Relaxed structures from a DFT study of Al on C's site in SiC (P63mc)

They can include metastable forms and reference structures, such as a clean host or a free molecule. Learned potentials proposed many of the starting structures, and made any amorphous part.

A periodic cell (AlC79Si80, net moment 1 μB), relaxed in HSE06:
160
Lattice="-6.1558 10.6622 0 7.6948 -2.6655 -10.0772 -12.3116 -5.3311 0" pbc="T T T"
Si 1.535 -2.647 -10.075
Si 0.017 -0.015 -10.074
Si 1.594 2.664 -10.072
Si 0.011 5.345 -10.074
Si 3.073 5.327 -10.075
Si -4.871 2.496 -9.949
Si -1.259 2.56 -9.931
Si -3.009 5.613 -9.936
C -6.155 -5.325 -8.198
C -3.073 -5.333 -8.2
C -7.698 -2.671 -8.192
C -4.614 -2.659 -8.199
C -1.533 -2.663 -8.196
C 1.539 -2.661 -8.183
C 4.616 -2.657 -8.189
C -9.24 -0.004 -8.184
C -6.176 -0.01 -8.189
C -3.076 0.008 -8.197
C 0.002 0.002 -8.183
C 3.071 0.002 -8.194
C -10.781 2.664 -8.193
C -7.712 2.652 -8.19
C 1.546 2.663 -8.178
C -6.147 5.328 -8.198
C -0.001 5.333 -8.184
C -4.674 2.631 -8.086
C -1.503 2.653 -8.098
C -3.071 5.38 -8.09
Si -4.617 -6.221 -7.575
Si -3.073 -3.551 -7.578
Si 0.001 -3.556 -7.56
Si -6.154 -3.549 -7.571
Si -7.703 -0.899 -7.552
Si -4.623 -0.876 -7.577
Si -1.541 -0.888 -7.559
Si 1.537 -0.888 -7.552
Si 4.611 -0.884 -7.573
Si -9.247 1.774 -7.554
Si 3.084 1.774 -7.551
Si -7.687 4.431 -7.579
Si -0.004 7.115 -7.554
Si -6.197 1.753 -7.507
Si -3.088 1.772 -7.541
Si 0.03 1.762 -7.502
Si -4.622 4.438 -7.544
Si 1.538 4.441 -7.549
Si -1.529 4.455 -7.527
Si -3.079 7.145 -7.504
C -7.718 -6.228 -5.697
C -9.231 -3.557 -5.657
C -6.156 -3.551 -5.685
C -3.073 -3.551 -5.691
C -10.774 -0.89 -5.655
C -7.7 -0.895 -5.658
C -4.619 -0.86 -5.698
C -1.541 -0.887 -5.664
C 1.531 -0.89 -5.66
C -12.317 1.78 -5.659
C -9.243 1.775 -5.659
C -3.075 1.782 -5.652
C -10.773 4.44 -5.687
C -7.673 4.427 -5.7
C -4.614 4.441 -5.654
C -6.157 7.106 -5.665
C -6.18 1.763 -5.628
C 0.015 1.77 -5.626
C -1.533 4.447 -5.643
C -3.084 7.125 -5.629
Si -6.183 -5.345 -5.099
Si -4.613 -2.633 -5.103
Si -9.206 5.317 -5.107
Si -10.763 -2.666 -5.022
Si -7.69 -2.671 -5.037
Si -1.542 -2.667 -5.046
Si -12.309 0.005 -5.029
Si -9.235 -0.001 -5.034
Si -6.161 -0.007 -5.032
Si -3.08 0.006 -5.044
Si -0.003 -0.007 -5.025
Si 3.072 -0.005 -5.042
Si -13.855 2.672 -5.032
Si -10.777 2.672 -5.04
Si -7.704 2.664 -5.034
Si -4.625 2.662 -5.036
Si -1.535 2.668 -5.029
Si -6.153 5.326 -5.046
Si -3.079 5.335 -5.032
Si -4.626 8 -5.026
C -9.179 5.305 -3.253
C -9.245 -5.339 -3.156
C -4.61 -2.607 -3.249
C -3.077 0.009 -3.156
C -12.364 5.299 -3.248
C -6.151 5.328 -3.156
C -10.766 -2.665 -3.139
C -7.686 -2.673 -3.143
C -12.306 0.006 -3.144
C -9.231 0 -3.146
C -6.154 -0.003 -3.146
C -0.007 -0.005 -3.142
C -13.859 2.662 -3.149
C -10.774 2.675 -3.145
C -7.696 2.668 -3.147
C -4.618 2.665 -3.149
C -1.535 2.672 -3.145
C -3.079 5.329 -3.148
C -7.7 7.995 -3.15
C -4.628 7.994 -3.143
Si -10.771 6.217 -2.854
Si -7.7 -4.459 -2.528
Si -10.779 -4.447 -2.518
Si -12.305 -1.771 -2.517
Si -9.224 -1.779 -2.514
Si -6.139 -1.781 -2.529
Si -3.081 -1.767 -2.533
Si -13.854 0.884 -2.518
Si -10.768 0.895 -2.516
Si -7.691 0.89 -2.522
Si -4.617 0.89 -2.522
Si -1.54 0.897 -2.519
Si -15.399 3.549 -2.52
Si -12.327 3.554 -2.525
Si -9.229 3.569 -2.534
Si -6.155 3.555 -2.523
Si -3.079 3.553 -2.519
Si -7.692 6.213 -2.537
Si -4.615 6.217 -2.52
Si -6.162 8.883 -2.512
Al -10.815 6.21 -0.654
C -10.805 -4.443 -0.626
C -12.3 -1.765 -0.626
C -9.222 -1.778 -0.623
C -6.157 -1.751 -0.626
C -13.863 0.851 -0.627
C -10.763 0.895 -0.624
C -7.692 0.891 -0.626
C -4.617 0.894 -0.625
C -1.528 0.925 -0.627
C -15.406 3.543 -0.627
C -12.374 3.457 -0.628
C -9.217 3.541 -0.628
C -3.081 3.546 -0.626
C -6.152 3.557 -0.625
C -13.943 6.205 -0.629
C -7.61 6.231 -0.63
C -4.59 6.217 -0.625
C -6.153 8.889 -0.62
C -9.17 8.977 -0.632
Si -10.769 -2.666 -0.008
Si -7.685 -2.681 -0.005
Si -13.839 -2.646 -0.006
Si -12.305 0.005 -0.007
Si -9.229 -0.001 -0.005
Si -0.015 0.005 -0.003
Si -3.051 0.057 -0.002
Si -13.892 2.612 -0.003
Si -10.783 2.672 -0.003
Si -4.617 2.666 -0.003
Si -15.445 5.319 -0.004
Si -3.074 5.313 -0.002

A periodic cell (AlC79Si80, charge -1), relaxed in HSE06:
160
Lattice="-6.1558 10.6622 0 7.6948 -2.6655 -10.0772 -12.3116 -5.3311 0" pbc="T T T"
Si 1.59 2.664 -10.074
Si -4.86 2.528 -9.968
Si -1.301 2.539 -9.963
Si -3.071 5.602 -9.965
C -6.154 -5.324 -8.197
C -3.074 -5.331 -8.2
C -7.694 -2.669 -8.192
C -4.612 -2.657 -8.199
C -1.533 -2.661 -8.196
C 1.54 -2.655 -8.181
C 4.616 -2.655 -8.188
C -9.24 -0.003 -8.185
C -6.174 -0.007 -8.191
C -3.073 0.01 -8.199
C 0.009 0 -8.179
C 3.075 0.004 -8.192
C -10.783 2.664 -8.193
C -7.713 2.655 -8.191
C 1.552 2.662 -8.177
C -6.148 5.332 -8.2
C -0.004 5.331 -8.186
C -4.67 2.637 -8.094
C -1.486 2.641 -8.088
C -3.076 5.389 -8.09
Si -4.617 -6.221 -7.573
Si 0.003 -3.553 -7.561
Si -6.152 -3.547 -7.57
Si -3.072 -3.549 -7.576
Si -7.702 -0.895 -7.555
Si -4.618 -0.871 -7.58
Si -1.537 -0.883 -7.561
Si 4.612 -0.884 -7.572
Si -9.247 1.775 -7.556
Si -3.077 1.781 -7.551
Si 3.086 1.776 -7.551
Si -7.685 4.434 -7.58
Si -4.616 4.443 -7.552
Si 1.535 4.439 -7.553
Si -0.008 7.111 -7.557
Si 1.538 -0.887 -7.55
Si -6.189 1.76 -7.515
Si 0.029 1.763 -7.505
Si -1.538 4.445 -7.544
Si -3.079 7.141 -7.509
C -7.715 -6.225 -5.695
C -9.228 -3.556 -5.656
C -3.073 -3.55 -5.689
C -6.155 -3.548 -5.684
C -10.774 -0.89 -5.656
C -7.699 -0.893 -5.659
C -4.618 -0.859 -5.701
C -1.54 -0.886 -5.663
C 1.534 -0.888 -5.656
C -12.317 1.781 -5.659
C -9.242 1.777 -5.66
C -3.074 1.783 -5.655
C -10.773 4.441 -5.686
C -7.673 4.429 -5.701
C -4.614 4.444 -5.656
C -6.156 7.108 -5.664
C -6.178 1.766 -5.635
C 0.022 1.767 -5.621
C -1.534 4.448 -5.648
C -3.083 7.13 -5.627
Si -6.179 -5.341 -5.091
Si -4.613 -2.632 -5.095
Si -9.206 5.319 -5.096
Si -10.762 -2.667 -5.021
Si -7.688 -2.669 -5.036
Si -1.543 -2.666 -5.042
Si -12.311 0.004 -5.033
Si -9.235 0 -5.034
Si -6.159 -0.002 -5.035
Si -3.08 0.009 -5.044
Si -0.001 -0.006 -5.023
Si 3.074 -0.003 -5.04
Si -13.855 2.675 -5.031
Si -10.777 2.673 -5.038
Si -7.701 2.666 -5.035
Si -4.622 2.664 -5.04
Si -1.532 2.668 -5.035
Si -6.152 5.327 -5.045
Si -3.078 5.337 -5.037
Si -4.624 8.001 -5.025
C -9.245 -5.336 -3.154
C -4.615 -2.604 -3.247
C -6.154 0.003 -3.152
C -3.078 0.01 -3.157
C -7.693 2.668 -3.153
C -4.616 2.667 -3.151
C -12.363 5.304 -3.243
C -9.182 5.305 -3.247
C -6.15 5.329 -3.157
C -10.765 -2.663 -3.138
C -7.688 -2.669 -3.144
C -12.307 0.007 -3.146
C -9.23 0.003 -3.146
C -0.008 -0.006 -3.14
C -13.857 2.665 -3.148
C -10.773 2.676 -3.146
C -1.534 2.672 -3.147
C -3.077 5.331 -3.15
C -7.702 7.994 -3.148
C -4.629 7.995 -3.141
Si -10.771 6.223 -2.821
Si -7.7 -4.454 -2.523
Si -10.781 -4.446 -2.516
Si -12.307 -1.77 -2.517
Si -9.225 -1.776 -2.512
Si -6.143 -1.772 -2.521
Si -3.086 -1.768 -2.525
Si -13.853 0.887 -2.518
Si -10.768 0.898 -2.515
Si -7.688 0.894 -2.518
Si -4.617 0.892 -2.521
Si -1.542 0.896 -2.518
Si -15.399 3.551 -2.519
Si -12.323 3.561 -2.52
Si -9.224 3.565 -2.522
Si -6.154 3.556 -2.521
Si -3.078 3.555 -2.521
Si -7.693 6.21 -2.524
Si -4.614 6.216 -2.517
Si -6.167 8.881 -2.508
C -10.814 -4.443 -0.625
C -12.304 -1.764 -0.626
C -9.232 -1.774 -0.622
C -6.195 -1.698 -0.629
C -3.029 -1.685 -0.63
C -13.858 0.857 -0.627
C -10.766 0.894 -0.625
C -7.69 0.893 -0.625
C -4.618 0.899 -0.625
C -1.533 0.925 -0.625
C -15.407 3.546 -0.627
C -12.369 3.469 -0.628
C -9.184 3.485 -0.63
C -3.078 3.549 -0.626
C -6.145 3.554 -0.625
C -13.958 6.214 -0.63
Al -10.776 6.218 -0.62
C -7.591 6.218 -0.627
C -4.582 6.216 -0.623
C -6.162 8.885 -0.617
Si -10.773 -2.664 -0.009
Si -7.687 -2.669 -0.011
Si -13.84 -2.647 -0.006
Si -12.303 0.008 -0.008
Si -9.227 0.005 -0.007
Si -6.169 0.03 0
Si -3.059 0.047 -0.003
Si -0.022 0.002 -0.004
Si -13.884 2.622 -0.005
Si -7.675 2.642 0
Si -10.77 2.679 -0.011
Si -4.615 2.668 -0.004
Si -15.448 5.324 -0.005
Si -3.069 5.317 -0.003
Si -7.703 7.994 -0.003
Si -4.625 7.991 0
